crystal & space group & system & functional & remark & result \\
\hline
SnS2 & Fd-3m & +3.6% shear strain between [001] and [110] & MACE-MPA-0 (machine-learned potential) & - & strain energy 3.273 meV per atom; shear stress 1.224 GPa \\
AgBiS & Pnma & - & PBEsol & without LO-TO splitting & ω$_{max}$(Γ) 293 cm-1 \\